Computed values

intermediate minimum on the reaction profile for Ga–N scission by the F⁻ anion in the water-solvated GaN model cluster GaF2(H2O)-NHGa(OH)2(H2O), 3 further explicit waters, etchant at 1 mol/L, a path on which the metal first binds the new group; at this point: with the bond whole and a new group other than water on the metal
functional: B3LYP-D4/C-PCM
Ga-N bond distance (bond to the leaving group): 2.046 angstrom

intermediate for breaking the Ga-N bond of Ga(NH2)2(NH3)-NHGa(NH2)2(NH3) by HF with H3O⁺ in water, with Ga(NH2)2(NH3)-NHGa(NH2)2(NH3) as a cluster model of GaN, 3 further explicit waters, etchant at 1 mol/L, its parts already together, a path on which the metal first binds the new group; at this point: with the bond whole and a new group other than water on the metal
functional: B3LYP-D4/C-PCM
Ga-N bond distance (bond to the leaving group): 2.034 angstrom